Simulation summary

According to GGA-PBEsol, a two-dimensional (2D) nanosheet of AlVTe₄ (remark: not the ground state) has an electron work function of 4.93 eV.